1. Be2ZnCd3S6 (space group P1): DFT-PBEsol directionally averaged hole effective mass (harmonic mean) 0.428 m_e
2. NaBiS2 (space group I41/amd), +1% biaxial strain in the (001) plane: DFT-PBEsol directionally averaged hole effective mass (harmonic mean) 0.149 m_e, ΔE vs. the undeformed cell 2.249 meV per atom, average in-plane stress (tensile positive) 1.532 GPa